Computed values

## TaTe4I (space group #2), two-dimensional (2D) nanosheet, 2L
HSE06+D3 results
energy of cleavage: 0.25 J/m²

## CaCdI4 (space group C2/m), sheet, 2 layers
r²SCAN+D3(BJ)+SOC results
energy of cleavage: 0.19 J/m²

## Mo2S2SeTe (space group C2/m), sheet, 2 layers
HSE06+D3 results
energy of cleavage: 0.36 J/m²

## Tl2HfSe3 (space group #11), two-dimensional (2D) nanosheet, 2L
r²SCAN+rVV10 results
energy of cleavage: 0.51 J/m²

## ordered Hf0.5Ti0.5S0.5Se1.5 (space group #12), two-dimensional (2D) nanosheet, 1-layer
r²SCAN+D3(BJ) results
energy of cleavage: 0.37 J/m²

## BiSb3Se4Te2 (space group #8), two-dimensional (2D) nanosheet, 2L
r²SCAN+D3(BJ)-ATM results
energy of cleavage: 0.25 J/m²

## SrPb2O2Cl2 (space group #12), two-dimensional (2D) nanosheet, 2L
r²SCAN+rVV10 results
energy of cleavage: 0.33 J/m²

## ordered HfSSe0.5Te0.5 (space group #6), two-dimensional (2D) nanosheet, 2L
PET-OMat-S+D3(BJ) (machine-learned potential) results
energy of cleavage: 0.42 J/m²

## RhTeBr (space group #156), two-dimensional (2D) nanosheet, 4L
rVV10 results
energy of cleavage: 0.54 J/m²

## LiYI4 (space group #10), two-dimensional (2D) nanosheet, 2L
rev-vdW-DF2 results
energy of cleavage: 0.19 J/m²

## Hf3S2SeTe3 (space group P31m), sheet, 2 layers
optB88-vdW results
energy of cleavage: 0.40 J/m²

## La2GeI2 (space group #166), two-dimensional (2D) nanosheet, 2L
rVV10 results
energy of cleavage: 0.28 J/m²